When HfRu2Ti (P4/mmm, tetragonal) is calculated with r2SCAN, the bulk modulus B_0 is 217 GPa.

We ran r2SCAN+rVV10 on Y6BiSb3Te2 (C2/m) and found that its bulk modulus B_0 is 66 GPa.

When CeNi5 (P6/mmm, hexagonal) is calculated with r2SCAN, the bulk modulus B_0 is 162 GPa.

We ran r2SCAN on CaPd2SiAs (I4mm) and found that its bulk modulus B_0 is 108 GPa.

When C2Se2TiZr3 (P3m1, trigonal) is calculated with r2SCAN, the bulk modulus B_0 is 161 GPa.

When Hf2N (P-3m1, trigonal) is calculated with r2SCAN, the bulk modulus B_0 is 189 GPa.

We ran r2SCAN on FeNiRhPd (Pmmm) and found that its bulk modulus B_0 is 205 GPa.

When MnO8P2Zn2 (P-1, triclinic) is calculated with r2SCAN+U, the bulk modulus B_0 is 90 GPa.